Calculated properties

compound, space group, method, remark, formation energy from the elements [eV atom⁻¹]
In5Ga3S8, Pm, SCAN, doubtful: it includes the strain energy of another functional's geometry, -0.68
VFeCo6, P-6m2, r²SCAN-L, doubtful: it includes the strain energy of another functional's geometry, 0.00
Nb2V2Si4As3P, I4mm, MS1, -, -0.47
LuScCu2O2Se2, P4mm, GGA-PBEsol, -, -1.92